First-principles data

When the Pt-Ni compound PtNi4 (I4/mmm) (spin-unpolarized) is calculated with DFT (LDA), the near-Fermi-level density of states (DOS, window half-width ≈ 0.4 eV) is 2.066 states/eV per atom and the relative energy E_rel (FM-initialized state taken as zero) is 20.68 meV per Ni atom. We ran DFT-HSE06 on AgTaO3 (silver tantalum oxide) (Pm-3m) (keeping the KTaO3 lattice) and found that its average nearest-neighbour interatomic distance is 2.158 Å and its average of the 12 shortest interatomic distances from the Ag site is 2.819 Å.